Computed values

We ran r2SCAN+D3(BJ) on Sc₂Ta₂GaAs(110) [No. 22] (film thickness 6.8 Å) and found that its mean density of states in a window of roughly ±0.2 eV centred on EF is 0.651 states/eV per atom. We ran DFT (PBEsol) on the (110) surface of nantokite (CuCl) (film thickness 9.4 Å) and found that its electron affinity (EA) is 4.12 eV. We ran DFT (PBEsol) on O-site P (site 1 of 3) in Ta₂O₅ [No. 12] (20% P doping) (remark: doubtful) and found that its lattice constant a is 8.489 Å, its b lattice parameter is 6.826 Å, its unit cell dimension c is 5.578 Å and its per-atom volume change ΔV/V0 is 12.13 %. We ran PET-OMat-S (machine-learned potential) on InGaAlN₃ [No. 8] and found that its Debye temperature (elastic) is 573.7 K. We ran DFT (PBE) on HfTi2VSi4 [Pmmm] and found that its mean density of states in a window of roughly ±0.4 eV centred on EF is 0.631 states/eV per atom. We ran DFT (PBEsol) on O-site N in Cu₂CaO₂ [No. 141] (25% N doping) and found that its net magnetic moment of the simulation cell (spin only) is 0.989 μ_B and its largest local magnetic moment (spin contribution) is 0.274 μ_B. When a free-standing 2D crystal of ordered Sb₂Se₀.₅Te₂.₅ [No. 10] (layer count 1) is calculated with MACE-MPA-0+D3(BJ) (machine-learned potential), the cleaving energy is 0.48 J m-2. We ran r2SCAN meta-GGA on As substituting for Si (next to 6 Si, 5 Ti and 1 W) in WTi3Si2Ge2 [Pm] (1 in 8) and found that its lattice constant a is 4.952 Å, its b lattice parameter is 3.075 Å, its unit cell dimension c is 8.103 Å, its doped-site bond distance d_avg, averaged over the 12 nearest neighbours is 2.849 Å and its per-atom volume change ΔV/V0 is 0.644 %.